[r2SCAN+rVV10] α-cristobalite SiO2(101) with 4.9 single silanols per nm², band of the umbrella of CH3 bonded to C (mixed with the bend of CH bonded to two C and O; 5 modes per cell) at the reacting site after the step O-SiMe3* + [AlMe2(OiPr)]2 → O-Al2Me3(OiPr)2* + SiMe4 (earlier: SiMe3(NMe2) binds at O-H and loses NMe2 as HNMe2), 1.6 nm² cell (remark: such values missed their lab check in r2SCAN+rVV10; the product may have lower forms): harmonic wavenumber of the band's lowest mode = 1375 cm-1, harmonic wavenumber of the band's highest mode = 1405 cm-1
[HSE] monoclinic HfO2 [P21/c], C on O's site next to La on Hf's site, on the O site with 4 Hf neighbours at a mean 2.20 Å, net spin 1 μB at charge -2 and 0 μB at charge -3, in a metastable form at charge -3 (remark: the pair isn't bound at some charges; the host also self-traps holes; such values missed their lab check): emission width at 0 K (hole capture at charge -3) = 0.48 eV
[RPBE ΔSCF on r2SCAN+rVV10 geometries] 0.25 ML O(hcp)/Ru(0001)-(2×2), F atom (bonded to S, and to Ru of the surface; one of 2 alike) of intact adsorbed SF4, coverage 0.99 per nm² (remark: not checked against measurements; at best metastable, as a reacted form is lower; a bond of the surface opens): core-level F 1s binding-energy shift (relative to F bonded to S in gaseous SF4, F-S 1.66 Å, after adding the adsorbate-free surface's work function) = -3.77 eV
[HSE] an O vacancy with added H near the interface of amorphous Al2O3 on bixbyite In2O3(001), 0.0 Å into the amorphous Al2O3 from interface 2 (remark: one site in one model; the passivant doesn't stay bonded at the defect; includes a wider rearrangement of the stack; its depth differs with its charge; this method missed its lab check): transition level above valence band of bixbyite In2O3 (+3/+1) = 2.38 eV